Calculated properties

gaseous [Y(SiMe3)3]2 | PBE0-D3(BJ) | shortest Y–Si bond distance between the central atom and a ligand 2.910 Å | maximum Y-Si distance between the central atom and its ligands 3.131 Å | intrinsic atomic orbital charge on the central Y 0.68 e | Bader charge of the central Y atom 1.69 e | interatomic distance between the two central atoms 3.026 Å